Q: What does rev-vdW-DF2 give for the band of the symmetric N-H stretch of NH2 bonded to Si (2 modes per cell) at the reacting site before the step N-H* + HfCl4 → N-HfCl3* + HCl on a-Si3N4 with NH2 and NH surface densities of 4.3 and 4.3 nm⁻² (A_cell = 1.2 nm²) (remark: not checked against measurements; one small patch, and a learned potential made the glass)?
A: The absolute IR intensity A per cell (E-field perpendicular to the surface) is 4.0 km/mol.